Computed values

| Crystal | Symmetry | Case | Functional | Remark | Result | measured |
|---|---|---|---|---|---|---|
| ScTiN | Pnma | neutral scandium on the titanium site, 24-site supercell | DFT-HSE06 | - | DOS within ~0.4 eV of E_F 0.494 states/eV per atom | - |
| ordered In0.5Al0.5Cl3 | - | sulfur dopant on a chlorine site in a sheet, substituted fraction x = 1/24 | BLYP | - | total spin magnetic moment of the cell 1 μ_B; largest atomic spin magnetic moment 0.882 μ_B | - |
| Ti5TaRu6 | Immm | - | PET-OMat-S (machine-learned potential) | without LO-TO splitting | ω_max(Γ) 304 cm⁻¹ | - |
| calcium tungsten oxide (CaWO4) | C2/c | magnesium dopant on a calcium site, substituted fraction x = 1/4 | DFT-r2SCAN | - | lattice parameter a 7.316 angstrom; cell length b 11.15 angstrom; lattice parameter c 5.176 angstrom; doped-site bond distance d_avg, averaged over the 8 nearest neighbours 2.341 angstrom; ΔV_atom/V_atom -4.111 % | - |
| ordered Rb0.5K0.5BiO2 | C2 | - | DFT-PBEsol | - | theoretical E_gap 1.87 eV | - |
| MnPbTeO6 | P312 | (11-20)-oriented surface, thickness t = 5.1 Å | DFT-PBEsol | not the ground state | ionization energy 6.02 eV | - |
| CV2 | P-3m1 | - | DFT-r2SCAN | - | lattice parameter a 2.877 angstrom; lattice parameter c 4.502 angstrom | a = 2.906, c = 4.597 Å (Mo2C type, pseudohexagonal) |
| Rh2PtAl | I-4m2 | neutral aluminum on the platinum site, 32-atom supercell, referenced to the pure elements | DFT-HSE06 | doubtful: it includes the strain energy of another functional's geometry | ΔE_f -1.50 eV | - |
| SrFeRuO6 | P312 | - | DFT-r2SCAN | - | net magnetic moment μ 0.67 μB/atom | - |
| In3Se2S2 | C2/m | (001) surface, 6.6 Å film | r2SCAN+SOC | - | work function 4.71 eV | - |
| TiPt7 | I4/mmm | (100)-oriented surface, thickness t = 7.8 Å | DFT-r2SCAN | - | mean distance to the closest neighbouring atom 2.676 angstrom; slab thickness between the outermost nuclei 5.817 angstrom; shortest interatomic distance 2.607 angstrom | - |
| ScZrSi | P-62m | neutral zirconium vacancy, 27-atom supercell, referenced to the pure elements | PET-OMat-S (machine-learned potential) | - | ΔE_f 2.75 eV | - |
| Nb4SiBi2 | I4/mcm | (101)-oriented surface, thickness t = 11.1 Å | DFT-PBEsol | - | theoretical E_gap 0.00 eV | - |
| GeCr2VSe6 | R3 | lead dopant on a chromium site (site 2 of 2), substituted fraction x = 1/8 | DFT-HSE06 | - | total spin magnetic moment of the cell 26.03 μ_B; largest atomic spin magnetic moment 3.183 μ_B | - |
| CaYIr4 | F-43m | Sr substituting for Y, 1 in 4 | DFT (LDA) | - | DOS within ~0.4 eV of E_F 0.767 states/eV per atom | - |
| HfTi2VO8 | - | thin (001)-oriented layer, thickness ≈ 10 Å, indices referred to the ordered cell, Se substituted for the outermost O | DFT-HSE06 | - | theoretical E_gap 0.00 eV | - |
| CrAsSe | P213 | (001) surface, 9.0 Å film | DFT-PBEsol | - | net magnetic moment μ 1.00 μB/atom | - |
| CaMg5La2 | I4/mmm | (100)-oriented surface, thickness t = 5.0 Å | PET-OMAD-S (machine-learned potential) | doubtful: the cells may differ in a second way, such as a distortion that only some of them made, so their differences needn't come from the stated change | surface energy σ 0.64 J m-2 | - |
| SrPbZr3O8 | Cm | - | MACE-MPA-0 (machine-learned potential) | - | G_VRH 33.39 GPa; aggregate Young's modulus Y (VRH) 89.56 GPa; ω_max(Γ) of the simulation cell 588.8 cm⁻¹; enthalpy of mixing ΔH_mix from the C2/m end members Sr2Zr3O8 and Pb2Zr3O8 -0.930 meV atom⁻¹; Poisson's ratio ν_H in the Hill approximation 0.341; polycrystalline longitudinal sound velocity 5.019 km s⁻¹ | - |
| CoNi2Te2 | Ibam | (010)-oriented surface, thickness t = 20.7 Å | DFT-PBEsol | - | DOS within ~0.2 eV of E_F 0.676 states/eV per atom | - |
| Sr2PdZn | R3m | (11-20) surface, 6.6 Å film | DFT (LDA) | - | DOS within ~0.2 eV of E_F 0.585 states/eV per atom | - |
| CaPb3Cu4As4F4 | I4mm | - | PET-MAD-S 1.6 (machine-learned potential) | - | bulk modulus B_0 65 GPa | - |
| TiAgAl2 | I-4m2 | neutral silver on the aluminum site (site 1 of 2), 36-atom supercell, referenced to the pure elements | r2SCAN+SOC | - | ΔE_f 1.09 eV | - |
| Zr6CO2 | P-31m | (10-10) surface, 9.7 Å film | DFT-HSE06 | doubtful: it includes the strain energy of another functional's geometry | surface energy σ 1.64 J m-2 | - |
| KAg3Te2 | C2/m | (100)-oriented surface, thickness t = 15.7 Å | DFT-r2SCAN | - | surface energy σ 0.44 J m-2 | - |
| Y5Ir4Pd | P4/mmm | neutral iridium on the palladium site, 40-site supercell | DFT-r2SCAN | - | average displacement of first-nearest-neighbor atoms away from the defect site -0.024 angstrom; largest displacement of a host atom 0.044 angstrom | - |
| Pd2Au3In3 | P31m | Ag substituting for Au, 1 in 9 | DFT-HSE06 | - | DOS within ~0.4 eV of E_F 0.183 states/eV per atom | - |
| NbW5Mo4 | P4/mmm | (110) surface, 8.9 Å film | DFT-HSE06 | doubtful: it includes the strain energy of another functional's geometry | surface energy σ 3.46 J m-2 | - |
| SnGe2SiO8 | Cmmm | neutral Ge vacancy, 24-atom cell | DFT-r2SCAN | - | total spin magnetic moment of the cell 4 μ_B; largest atomic spin magnetic moment 0.581 μ_B | - |
| NbIrCu4 | F-43m | ruthenium dopant on a copper site, substituted fraction x = 1/16 | DFT-r2SCAN | - | lattice parameter a 6.750 angstrom; doped-site bond distance d_avg, averaged over the 6 nearest neighbours 2.441 angstrom; ΔV_atom/V_atom 1.445 % | - |
| Ti2Sn3S4Se6 | Cm | sheet, 2 layers | rev-vdW-DF2 | doubtful | electron affinity (EA) 5.71 eV | - |
| Fe3Ni5 | R3m | - | PET-OMat-S (machine-learned potential) | - | heat of formation 0.01 eV/atom | - |